First-principles data

1. B diffusion along the [1-100] symmetric tilt boundary with a (11-21) boundary plane in hcp Ru: DFT-r2SCAN (remark: this method missed its lab check) E_seg relative to the most stable bulk Ru site (negative = bound) -0.35 eV